Computed values

amorphous Al2O3 with 7.2 OH per nm², reaction [C2H5O]* + Hf(NMe2)4 → NMe2* + [C2H5O]Hf(NMe2)3 (Hf(NMe2)4 = tetrakis(dimethylamido)hafnium) at a full inhibitor layer of ethanol (bound by EtOH + OH* → C2H5O* + H2O; 5.4 per nm²), 1.11 nm² cell, gas at 10 Pa by transition-state theory on ωB97M-V//r²SCAN+rVV10 (remark: not checked against measurements; from a constrained structure, not a true saddle; in the adsorbed product the ligand only bridges to the surface; one patch of a glass that a learned potential made; the products lie above the transition state; the separated products may be too high; the slab has a lower form; with estimated vibrations) => log10 of the net rate per site in s⁻¹, ignoring competing reactions (150 °C) -9.5, log10 of the net rate per site in s⁻¹, ignoring competing reactions (250 °C) -7.3, log10 of the net rate per site in s⁻¹, ignoring competing reactions (350 °C) -6.7
reaction CH3CHC(O)CHCHCHC* + O* → CH3CHC(O)CCHCHC* + OH* on the Ir(111) surface by RPBE//rev-vdW-DF2 => activation barrier from the separately adsorbed reactants 1.16 eV
a-InZnO (In:Zn = 1:5), 12 In atoms, defect-free, quenched sample 1 by r²SCAN (remark: not checked against measurements; a learned potential made the glass) => standard deviation over atoms of the initial-state In 1s shift 0.18 eV, lowest initial-state In 1s binding-energy shift (relative to their mean) -0.31 eV, highest initial-state In 1s binding-energy shift (relative to their mean) 0.21 eV
the gas-phase ion-pair formation e⁻ + FSO3H → HOSFO⁺ + O⁻ + e⁻, parent molecule: fluorosulfonic acid by PBE0-D3(BJ)//ωB97X-D3(BJ) (remark: not checked against measurements) => thermochemical threshold energy at 0 K 14.02 eV
amorphous InGaZnO4 of low density (4.75 g/cm³), interstitial H (charge 0; as H on metal; nearest metals Zn at 1.7 Å, Ga at 2.0 Å, Zn at 3.3 Å, Zn at 3.7 Å and In at 3.7 Å) by HSE06 on r²SCAN geometries (remark: not checked against measurements; a learned potential made the glass; the structure isn't a minimum in HSE06; this form is never the stable one in HSE06) => standard deviation of the whole ESR pattern from In, Ga and H hyperfine splittings 16.0 mT, standard deviation of the whole ESR pattern from In, Ga and H hyperfine splittings (without the nucleus that adds most) 11.8 mT, participation ratio of the spin (as a share of a cell of about 170 atoms) 0.033
SiMe2(NMe2)2 adsorbed on a free monolayer of MoS2, coverage 0.72 per nm², intact by rev-vdW-DF2//r²SCAN+rVV10 (remark: not checked against measurements) => adsorption energy (negative if bound) -0.52 eV
B occupying a single Si vacancy 3.1 Å below the δ-Ni2Si(100) surface with Ni termination, axes b < a < c by RPBE on rescaled rev-vdW-DF2 geometries (remark: the same calculation in rev-vdW-DF2 missed its lab check on pure metals; the clean slab may be magnetic) => substitution energy (B taken from gaseous BH3 minus 3/2 H2, Si returned to solid Si) 0.52 eV
β-Si3N4(0001) terminated with 6.0 NH2 and 6.0 NH groups per nm², reaction N-Ta(NtBu)(NEt2)2* + NH3 → N-Ta(NtBu)(NH2)(NEt2)* + HNEt2 (co-reactant's ligand exchange; following N-H* + Ta(NtBu)(NEt2)3 → N-Ta(NtBu)(NEt2)2* + HNEt2; the grafted Ta is bonded to one NH of the surface), 1.50 nm² cell by ωB97M-V//r²SCAN+rVV10 (remark: not checked against measurements) => adsorption energy before reaction (negative if bound) -0.54 eV, reaction energy (from the separated reactants to the separated products) 0.22 eV, reaction energy (from the separated reactants to the separated products, at the best site found) 0.16 eV, reaction energy (from the separated reactants to the adsorbed products, before desorption) 0.06 eV, desorption energy of the gaseous product 0.16 eV
reaction of the OH⁻ anion with Si(NH2)3–NHSi(CH3)3 (model compound for SiCN) that cleaves the Si–N linkage in water, 3 further explicit waters, etchant at 1 mol/L, associative path by ωB97M-V/C-PCM//B3LYP-D4 (remark: this method missed its lab check; ωB97M-V's Si-N barriers are far below those from measured etch rates) => Gibbs energy barrier at 25 °C (largest rise from the reactants or any minimum reached first) 81.7 kJ/mol, log10 of the Eyring rate per bond in s⁻¹ (25 °C, 1 mol/L of etchant) -1.5
polar orthorhombic ZrO2 (space group 29) with cation-site Ba at 3.12% and compensating O vacancies on 1.56% of the O sublattice, clamped to the polar phase's (001) plane at -2% biaxial strain, in its own lowest orientation, one quasi-random Zr31BaO63 cell by GGA-PBEsol (remark: not checked against measurements) => computed band gap (counting any defect levels) 3.7 eV
cubic diamond (carbon), substitutional O dopant (O(C)), charge -1, spin 1/2, about Cs symmetry, nucleus: C with 4 C at 1.53 to 1.55 Å, 2.34 Å from the atom with the most spin by HSE => isotropic ¹³C hyperfine coupling a 21.1 MHz, axial ¹³C hyperfine coupling b (A∥ = a + 2b) 2.43 MHz, net spin on the atom (in its Voronoi cell) 0.020 electrons, net s spin on the atom (in its PAW sphere) 0.003 electrons, net p spin on the atom (in its PAW sphere) 0.010 electrons
gas-phase dissociation ZnEtI⁺ → ZnI + C2H5⁺ by ωB97M-V//ωB97X-D3(BJ) (remark: not checked against measurements) => dissociation energy at 0 K 1.69 eV